crystal, system, method, remark, reaction energy of the ligand uptake step [eV]
ScF3(100) at its fivefold site, "reaction Sc(CH3COO)2* + F* + CH3COOH(g) → Sc(CH3COO)3* + HF(g) at a top Sc atom (originally bonded to 5 F), 1.62 nm² cell", r²SCAN+rVV10, not checked against measurements; a state may be metastable; includes a rearrangement of the surface, 0.15
fluorine-terminated m-HfO2(-111) with a F surface density of 18.3 nm⁻², "reaction HfH2* + F* + SiH4(g) → HfH3* + SiH3F(g) at a top Hf atom (originally bonded to 6 F; already out on the surface, 6.3 Å from its lattice site), reconstructed surface, 1.31 nm² cell", rev-vdW-DF2//r²SCAN+rVV10, "not checked against measurements; includes a rearrangement of the surface; the surface has many rebuilt forms, and lower ones may exist; the surface is metastable, as it has a lower form", 0.52
α-AlF3(01-12) with one added AlF3 unit, "reaction Al(dmae)* + F* + Hdmae(g) → Al(dmae)2* + HF(g) (dmae = 2-dimethylaminoethoxide) at the added Al atom (originally bonded to 5 F), 1.92 nm² cell", HSE06-D3(BJ)//r²SCAN+rVV10, not checked against measurements, -0.51
β-ZrF4(100) with one added ZrF4 unit, "reaction Zr(OiPr)* + F* + iPrOH(g) → Zr(OiPr)2* + HF(g) at the added Zr atom (originally bonded to 6 F), 1.54 nm² cell", RPBE//r²SCAN+rVV10, not checked against measurements; a state may be metastable, 0.30
"fluorinated (0001)-oriented alpha-phase Al2O3, fluorine areal density 10.2×10¹⁴ cm⁻²", "reaction AlBr* + F* + SiBr4(g) → AlBr2* + SiFBr3(g) at a top Al atom (originally bonded to 3 F and 3 O), reconstructed surface, 1.37 nm² cell", RPBE//r²SCAN+rVV10, "not checked against measurements; the surface has many rebuilt forms, and lower ones may exist", 0.08
amorphous SiO2 with 1.4 free OH per nm², "reaction Si(SCH3)3* + CH3SH(g) → Si(SCH3)4* + H* (on O) at a top Si atom (originally bonded to 4 O), in-plane supercell area: 1.45 nm2", RPBE//r²SCAN+rVV10, "not checked against measurements; a state is an ion pair, not a neutral adsorbed molecule; a state may be metastable; one patch of a glass that a learned potential made; the site is in a strained three-membered ring; the surface is metastable, as it has a lower form", 0.74
sixfold-coordinated site on GaF3(01-12), "reaction Ga(NMe2)2* + F* + HNMe2(g) → Ga(NMe2)3* + HF(g) at a top Ga atom (originally bonded to 6 F), in-plane supercell area: 2.01 nm2", rev-vdW-DF2//r²SCAN+rVV10, not checked against measurements; a state may be metastable, -0.03